Compound; Symmetry; Case; Method; Remark; Result
Mg2HgZnS4; Cm; -; HSE; -; theoretical E_g^dir 2.406 eV
Y3Rh2CuIn3; P-62m; -; PET-OMAD-S (machine-learned potential); -; lowest zone-centre optic mode frequency (negative when imaginary) 81.34 1/cm
Mg2Sn5S5Se2; R3m; -2.4% biaxial strain in the (10-10) plane; GGA-PBEsol; -; volume 22 Å³ per atom
KScNb2O6; I-42m; -; GGA-PBEsol; -; volume 12 Å³ per atom
Ca2Cu3AlGa4; P-4m2; -; GGA-PBEsol; -; formation energy per atom -0.3 eV atom⁻¹
Co3Cu5; P4/mmm; -; PBEsol+SOC; -; net spin moment 0.6 μB/atom
AlO; Imm2; (010) plane strained biaxially by -3%, remaining dimensions unchanged; LAK; -; average electron effective mass 0.67 m₀
CuBSSe; Cc; -; HSE; -; formation energy per atom -0.3 eV atom⁻¹
YPt2Ge2; P4/nmm; -; CHGNet 0.3.0 (machine-learned potential); without LO-TO splitting; ω_max(Γ) 202 1/cm
Zr2SnS6; P-3m1; -; HSE; -; theoretical energy band gap 1.7 eV
Ni2SbPO8; Imm2; -; HSE; -; formation energy per atom -1.3 eV atom⁻¹
fergusonite LuNbO4; -; -1% strain applied along the [010] axis; HSE12s+SOC; -; "theoretical E_g^dir 5.754 eV; direction-averaged hole mass m_h (harmonic mean) 1.684 m₀; E(ε) − E(0) 0.836 meV/atom; σ (uniaxial, tension positive) -2.296 GPa"
AuCu3-type PuAl3; -; (001)-plane biaxial strain: +1.5%; LDA; doubtful: the result may have an error that comes from the set-up or the analysis; maximum local spin moment 4.767 Bohr magnetons
Ru3PdGa4; R-3m; -; r²SCAN; -; volume 14 Å³ per atom
Zr5S6Te4; P3m1; -; rev-vdW-DF2; -; formation energy per atom -1.4 eV atom⁻¹
IrZn2Cu4; R3m; -; PET-OMat-S (machine-learned potential); -; formation energy per atom 0.0 eV atom⁻¹
MgSnSeTe; P63mc; -; LC-ωPBE; -; theoretical E_g^dir 5.681 eV
ScRhInAl4; P4/mmm; -; HSE; -; bulk modulus 104 GPa
Pt5Ni2; I4/mmm; +1% strain applied along the [110] axis; HSE; doubtful: the cells may be in different spin or electronic states, so their differences needn't come from the stated change; "mean density of states in a window of roughly ±0.2 eV centred on E_F 0.545 states/eV per atom; DOS spin polarization near E_F -46.10 %; maximum local spin moment 1.089 Bohr magnetons; E(ε) − E(0) -3.077 meV/atom; σ (uniaxial, tension positive) -0.536 GPa"
AuIn; Pnma; ε = +3.6% along [100], all other strain components zero; rMS-RPBEl; -; mean density of states in a window of roughly ±0.2 eV centred on E_F 0.313 states/eV per atom
Ti2Si; Cmcm; using the Ti2Ga cell parameters; MGGAC; -; mean density of states in a window of roughly ±0.2 eV centred on E_F 0.804 states/eV per atom
Rh5Cu2; Immm; +2.4% strain applied along the [001] axis; GGA-PBEsol; doubtful: the average over energy may be far from the value at the Fermi level itself, and can even change the other way; mean density of states in a window of roughly ±0.2 eV centred on E_F 1.295 states/eV per atom
Nb2VSi2; P4/mbm; -; SCAN; -; mean density of states in a window of roughly ±0.2 eV centred on E_F 0.649 states/eV per atom
SnC14Si; R3m; -; r²SCAN; -; volume 7 Å³ per atom